First-principles data

rev-vdW-DF2 predicts that subsurface interstitial Cl under the Si-terminated C49-TiSi2(021) surface (axes a < c < b, 1.2 Cl atoms/nm², most stable site 2.37 to 4.73 Å deep) (remark: this method missed its lab check on pure metals; the real surface would probably be partly covered by its own adatoms; metastable, as a structure with a displaced host atom lies over 1 eV lower) has a Cl absorption energy relative to gas-phase HCl − ½ H₂ (negative = exothermic) of 6.08 eV and a ΔE vs. Cl(ads) of 7.51 eV. DD-PBE0 on HSE06 geometries gives a rhenium dopant on a gallium site in wurtzite gallium(III) nitride (P6₃mc) (charge +1, spin 1/2, about Cs symmetry, nucleus: Re with 4 N at 1.93 to 2.04 Å, part of the defect and with the most spin) (remark: transition-metal guests' couplings missed their lab check; the orbital term is left out, and may be large) an anisotropic ¹⁸⁷Re hyperfine constant b (A∥ = a + 2b) of -211 MHz. HSE06 gives a regular O atom (as a self-trapping site) near the interface of amorphous HfO2 on amorphous SiO2 (interface 1, depth 1.1 Å into a-HfO₂, 2 hafnium neighbors) (remark: one site in one model; this method missed its lab check) an effective correlation energy U for defect charge q = +1 of -0.45 eV. BEEF-vdW on rescaled rev-vdW-DF2 geometries predicts that the Si/Ti-terminated (0001) face of Ti₅Si₃ with one sulfur atom substituted at a top-layer silicon site (remark: the same calculation in rev-vdW-DF2 missed its lab check on pure metals; reference state: not fully relaxed) has a segregation energy ΔE_seg referenced to a like site 5.1 Å beneath the surface (negative values favour this site) of -1.54 eV. HSE06 on r²SCAN geometries predicts that an O atom (bonded to 2 Ga and 1 Zn; 2.20 Å from the defect) at interstitial H (charge -1; as a hydroxyl; nearest metals Ga at 2.5 Å, Zn at 2.5 Å, Zn at 2.5 Å, Ga at 3.0 Å and Ga at 3.0 Å) in a-GaZnO (Ga:Zn = 2:1) (remark: such values missed their lab check; a learned potential made the glass; metals trap two of the electrons; includes a lasting rearrangement of the glass) has a ¹⁷O NMR quadrupolar coupling parameter C_Q of 6.41 MHz. LAK on r²SCAN geometries predicts that an O atom (neighbours Zn at 1.97 Å (which has 4 O), Zn at 2.03 Å (4 O), In at 2.11 Å (5 O), In at 2.31 Å (6 O); 2.23 Å from the defect) at an O vacancy (charge +2; the missing O was bonded to 2 In and 2 Zn; nearest metals Zn at 1.7 Å, In at 2.2 Å, In at 2.3 Å, Zn at 2.9 Å and Zn at 3.2 Å) in a-InZnO (In:Zn = 1:2) (remark: such values missed their lab check; a learned potential made the glass) has a ¹⁷O NMR quadrupolar coupling parameter C_Q of 1.89 MHz and a quadrupolar asymmetry parameter ηQ of 0.86. HSE06 predicts that a vacancy on the arsenic sublattice complexed with a nitrogen dopant on an arsenic site in ZB gallium(III) arsenide (total spin moment of 0 μB in the +1 charge state and 1 μB in the 0 charge state) (remark: one charge is never the lowest (negative U); such values missed their lab check) has a ΔE_rel at q = +1, initial geometry q = 0 of 0.50 eV, a Huang-Rhys parameter for charge state +1, from the relaxed geometry of charge state 0 of 35, an effective phonon energy ħΩ in charge state +1, along the +1/0 configuration coordinate of 14 meV, a ΔE_rel at q = 0, initial geometry q = +1 of 0.51 eV, a Huang-Rhys parameter for charge state 0, from the relaxed geometry of charge state +1 of 35 and an effective phonon energy ħΩ in charge state 0, along the +1/0 configuration coordinate of 14 meV. r2SCAN predicts that a Zn atom (bonded to 5 O; to 4 O without the defect; 3.09 Å from the defect) at an O vacancy with one H 2.8 Å away (charge -1; as H on metal; the missing O was bonded to 3 Ga; the metals nearest to the vacant site are Ga at 1.5 Å, Ga at 1.6 Å, Ga at 2.3 Å, Ga at 2.9 Å and Ga at 3.1 Å) in a-GaZnO (Ga:Zn = 5:1) (remark: such values missed their lab check; a learned potential made the glass; metals trap two of the electrons) has a ⁶⁷Zn quadrupole coupling C_Q (eQV_zz/h) of 12.6 MHz and a quadrupolar asymmetry parameter ηQ of 0.51. HSE06 on r²SCAN geometries gives a Ga atom (bonded to 4 O; 3.15 Å from the defect) at interstitial H (charge -1; as H on metal; nearest metals Zn at 1.6 Å, Zn at 1.9 Å, Ga at 2.5 Å, Zn at 2.6 Å and Ga at 3.0 Å) in amorphous In-Ga-Zn oxide (In:Ga:Zn = 1:1:2) (remark: such values missed their lab check; a learned potential made the glass; usually not the lowest form at this charge) a nuclear quadrupole coupling constant C_Q of ⁷¹Ga of -7.5 MHz. PBEsol ΔSCF on r²SCAN+rVV10 geometries gives a C atom (in C6H17HfN3; bonded to 2 H, N and Hf) of the adsorbed product of the step O-Hf(NMe2)3* + O → O-Hf(NMe2)2(NMeCH2)* + OH (earlier: Hf(NMe2)4 binds at O-H and loses NMe2 as HNMe2) on hydroxylated monoclinic HfO₂(1̄11) surface (2.3 terminal OH/nm², 2.3 bridging OH/nm²) (0.76 nm⁻² coverage) (remark: its lab check passed, but had no case like this; the product may have lower forms; less sure, as electrons probably drifted into a level that the hole pulls down; about the mean of a spin-split line) a C 1s binding energy (referenced to the vacuum level of the adsorbate-free surface, calibrated to one measured line) of 289.56 eV. r²SCAN+rVV10 predicts that the etch step (*Si)3Si(CH3) + H2O(g) → (*Si)2Si(CH3)(OH) + *SiH (H2O breaking the Si-Si back bond) on (111)-oriented silicon in which every top surface atom carries one H atom (simulation cell of 1.15 nm²) has a change in surface-normal dipole per cell at the TS vs. the pre-reaction surface (outward positive) of 0.26 e Å, a Hirshfeld charge of the reacting O in the TS of -0.14 e, a Hirshfeld charge of the reacting H in the TS of 0.07 e and a shift in the cell's outward dipole moment in the adsorbed-product state, referenced to the surface before the step of 0.17 e Å. HSE06-D3(BJ)//r²SCAN+rVV10 gives the reaction O-H* + SnCl4 → O-SnCl3* + HCl (first ligand exchange) on hydroxylated α-Al₂O₃(0001) slab carrying 15.3 bridging OH groups per square nanometre (in-plane supercell area of 1.37 nm²) (remark: r2SCAN+rVV10 missed its lab check on barriers) an activation energy from the adsorbed state of 0.69 eV, an E(TS) − E(separated reactants) of -0.81 eV, a reverse activation energy relative to the adsorbed products of 0.39 eV and an overall barrier height including desorption, max(Ej − Ei) over all states i and later states j of 0.74 eV. rev-vdW-DF2 on r²SCAN+rVV10 geometries gives one Kr atom in amorphous Nb2O5 (remark: not checked against measurements; a learned potential made the glass; in some cells one of the path's saddles is unconfirmed, so the barrier may be too low, or the gas only turns or shifts at the saddle) a median of ETS − E_gas for permeation over 5 cells (TS: highest point of the easiest path through the glass, gas: free-gas reference state) of 2.64 eV and an energy barrier for diffusion along the easiest path through the glass (highest point minus lowest-energy site, median of 5 supercells) of 2.39 eV. LDA gives GaN (wurtzite), Li content 8.33% and Ti content 16.7% of cation sites (zero pressure, single Ga₃₆Ti₈Li₄N₄₈ SQS realization, lowest switching path found with all atoms free to move independently, 48 f.u.) (remark: not checked against measurements) a transition-state energy for polarization switching, relative to the initial polar state of 78.8 meV per formula unit. r2SCAN predicts that an ordered alloy with Be on 1 of 8 In sites in indium(III) phosphide (F4̄3m) (In₇BeP₈ (F4̄3m), uncharged cell, stretched in the [111] direction with all other strains free to relax) has a transverse strain perpendicular to the loading direction and to [11̄0] at 1% tensile strain of -0.3 %, a transverse strain perpendicular to the loading direction and to [11̄0] at 2.5% tensile strain of -0.7 %, a transverse strain perpendicular to the loading direction and to [11̄0] at 5% tensile strain of -1.2 %, a transverse strain perpendicular to the loading direction and to [11̄0] at 7.5% tensile strain of -1.7 %, a transverse strain perpendicular to the loading direction and to [11̄0] at 8.8% tensile strain of -1.9 % and a transverse strain perpendicular to the loading direction and to [11̄0] at 10% tensile strain of -2.0 %. HSE06 predicts that Al on Si's site next to Al on Si's site in 4H-SiC (P63mc) (in its lowest form at each charge) (remark: the spin is unsure; its two charges lie on unlike sites or axes; not checked against measurements) has a CTL (0/-1) referenced to the valence band edge, cell volume changed hydrostatically by -1.5% of 0.248 eV, a CTL (0/-1) referenced to the valence band edge, cell volume changed hydrostatically by +1.5% of 0.243 eV, a CTL (0/-1) referenced to the valence band edge, -2% in-plane biaxial strain on (001) of 0.257 eV, a Fermi level above EV at which the stable charge state changes between 0 and -1, for the lowest-energy defect orientation at -1% strain under uniaxial stress along [100] of 0.142 eV and a Fermi level above EV at which the stable charge state changes between 0 and -1, for the lowest-energy defect orientation at +1% strain under uniaxial stress along [100] of 0.174 eV. r²SCAN+rVV10 gives the band of the bend of OH bonded to Si (the highest in wavenumber of 3 such; one mode per cell) at the reacting site before the step O-Ru(C5H5)(CO)2* + H2O → O-Ru(OH)(CO)2* + CpH (earlier: RuCpEt(CO)2 binds at O-H and loses Et as C2H6) on α-cristobalite SiO2(101) with 4.9 single silanols per nm² (1.6 nm² cell) a fraction of the band's vibrational character from the assigned motion of 76 %. r²SCAN + harmonic transition-state theory predicts that a native O atom near the interface of amorphous SiO₂ on beta-Ga₂O₃(2̄01) (0.4 Å into the amorphous SiO2 from interface 1, total charge +1, reaction: O-H → H on another O, sought towards the channel's middle) (remark: one path at one site in one model; the reactants have a lower arrangement; only H's modes are counted, with one too many at the saddle; no tunnelling; not checked against measurements) has a forward H/D kinetic isotope effect at 125 °C of 2.1 and a forward H/D kinetic isotope effect at 400 °C of 1.5. ωB97M-V/C-PCM//B3LYP-D4 gives the aqueous cleavage of the Si-O bond of SiF3-OSi(OH)3 (a cluster model of SiO2) by OH⁻ (2 further explicit waters, etchant at 1 mol/L, associative path) (remark: this method missed its lab check) a ΔG of the reactant complex vs. separated reactants (25 °C) of -37.6 kJ/mol, a free energy of TS1 (Si–O formation with H transfer) relative to the isolated reactants at 25 °C of -30.1 kJ/mol, a free energy of intermediate 1 (adduct) at 25 °C with respect to the separated reactants of -109.7 kJ/mol, a second-intermediate free energy referenced to the free reactants (adduct, 25 °C) of -75.4 kJ/mol, a relative Gibbs energy of transition state 3 (Si-O cleavage and 2 H transfers, separated reactants = 0, 25 °C) of -33.7 kJ/mol and a G(product complex) − G(separated reactants) at 25 °C of -103.5 kJ/mol. r2SCAN predicts that zinc blende AlN co-doped with 16.7% Be and 16.7% Zr on the cation sites (zero stress, one Al₃₂Be₈Zr₈N₄₈ special quasirandom structure (SQS)) (remark: not checked against measurements) has a lattice parameter a of 4.420 Å. PW6B95-D3(BJ)//ωB97X-D3(BJ) gives the protonolysis reaction SiF₄(g) + H₂O₂(g) → SiF₃OOH(g) + HF(g) a H(products) − H(reactants) at 298 K of 52.8 kJ/mol. rev-vdW-DF2 gives Cp adsorbed on Al/Cu-terminated η2-CuAl(001) (axes b < c < a) (remark: this method missed its lab check) a reaction energy of formation from gaseous CH₄ and gaseous H₂ of 4.78 eV. DD-RSH-CAM predicts that an erbium dopant on a scandium site in Al₇ScN₈ (Cm) (chemically ordered alloy) (remark: a further charge may be stable) has a lower limit of the stable charge states of 0.00 e. r²SCAN+rVV10 predicts that the band of the skeletal bend at N bonded to two C and two Ru (mixed with the antisymmetric Ru-N stretch of N bonded to two C and two Ru; the 2nd highest in wavenumber of 3 such; one mode per cell) at the reacting site before the step NMe2* → NMe* + CH3* (earlier: NMe2 is adsorbed alone) on pristine Ru(0001) (in-plane cell area of 1.0 nm²) (remark: not checked against measurements) has an IIR per cell (E ⊥ surface) of 0.0 km/mol. transition-state theory on PBEsol with r²SCAN+rVV10's prefactor gives a single C adatom on the Mo(211) surface (remark: the same calculation in r2SCAN+rVV10 missed its lab check on barriers) a site-to-site jump frequency per path along the second-easiest direction at 25 °C of 2.5e-07 s⁻¹, a site-to-site jump frequency per path along the second-easiest direction at 100 °C of 0.0020 s⁻¹, a site-to-site jump frequency per path along the second-easiest direction at 250 °C of 58 s⁻¹ and a site-to-site jump frequency per path along the second-easiest direction at 400 °C of 17000 s⁻¹. PBE0-D3(BJ)/SMD//B3LYP-D4 predicts that the aqueous reaction of the HF₂⁻ ion with TiF₃–OSi(OH)₃ (a molecular model of titanium silicate) to cleave the Ti–O linkage (3 additional explicit water molecules, 1 M etchant, pathway in which the metal first binds the incoming group) (remark: this method missed its lab check; the change with temperature is unreliable; the metal has fewer neighbors than in many solids, so may react far more easily than its film; the metal may hold too few waters; ωB97M-V's barriers on metals are below measured ones; forms with a further bridge, which can be much lower, were left out) has a common logarithm of the transition-state theory (TST) rate per bond per second in 1 molar etchant at 80 °C of 7.9. HSE06 predicts that a tantalum dopant on a zinc site in Zn₃MgSe₄ (P4̄3m) (chemically ordered alloy) has a photoluminescence linewidth at room temperature for recombination of a conduction-band electron with the defect in charge state +2 of 0.31 eV. ωB97M-V/SMD//B3LYP-D4 gives the aqueous cleavage of the Ge-Ge bond of Ge(GeH3)(OH)2-GeH3 (a cluster model of germanium) by HF2⁻ (1 further explicit water, etchant at 1 mol/L, associative path) (remark: this method missed its lab check; with so few waters the barrier may be far off; ωB97M-V's barriers for Ge and SiGe are far above those from measured etch rates) a ΔG‡ at 25 °C (maximum rise in G from the reactants or any prior minimum) of 112.8 kJ/mol, a common logarithm of the transition-state theory (TST) rate per bond per second in 1 molar etchant at 25 °C of -7.0 and a log10 k_Eyring (second order, per bond, k in L mol⁻¹ s⁻¹, dilute limit, 25 °C) of -7.0. r2SCAN predicts that C on O's site next to N on O's site in monoclinic ZrO2 (P21/c) (charge +1, at a 3-fold site of O, C1 symmetry, local vibrational mode: the only one, mainly a stretch of N-C) has a proportion of the vibrational mode's kinetic energy localised on the carbon of the defect of 0.56 and a proportion of the vibrational mode's kinetic energy localised on the nitrogen of the defect of 0.43. RPBE on r²SCAN+rVV10 geometries predicts that a shorted capacitor of polar (Pca21) HfO2 (001) between Ti-ended TiN(111) electrodes (8 cation planes thick, rock-salt TiN strained to fit the film, abrupt single-domain model, polarization counted from cubic fluorite, with 1 O removed for each outermost cation at its top interface, polarized toward the top interface) (remark: the same calculation in HSE06 missed its lab check; electrons in the film probably pin an interface's barrier) has an electron Schottky barrier height with polarization pointing away from the interface of 0.97 eV, an electron injection barrier at the electrode to which the polarization points of 0.32 eV, a φBp at the interface where P points from the electrode into the film of 3.56 eV and a Φp (P pointing toward the interface) of 4.20 eV. r2SCAN predicts that an O atom (neighbours Ga at 1.96 Å (which has 4 O), Ga at 1.98 Å (4 O), Zn at 1.98 Å (4 O), Zn at 2.24 Å (4 O); 2.81 Å from the defect) at an O vacancy (charge +2; the missing O was bonded to 2 Ga and 2 Zn; nearest metals Zn at 2.1 Å, Ga at 2.5 Å, Zn at 2.5 Å, Ga at 3.3 Å and Ga at 3.3 Å) in amorphous In-Ga-Zn-O (In:Ga:Zn = 1:3:6) (remark: not checked against measurements; a learned potential made the glass; includes a lasting rearrangement of the glass; without the cell's charged background, about 0.2 eV higher per unit of positive charge; with the core hole its sign may differ) has an initial-state contribution to the O 1s binding energy shift from the average over O atoms in the defect-free film of 0.93 eV and a ΔEB(O 1s, initial state) with respect to the same site in the defect-free cell of 1.31 eV. harmonic transition-state theory on RPBE//rev-vdW-DF2 predicts that the reaction Pt(CH₃)₂(CO)₂* + O* → Pt(CH₂)(CH₃)(CO)₂* + OH* on the Pt(111) surface (remark: a bond is so stretched that an adsorbate may be little more than its pieces; a ligand is bound by another atom than usual) has a log10 of the reverse rate constant in s⁻¹ at 300 °C, per site at unit coverages of -2.2.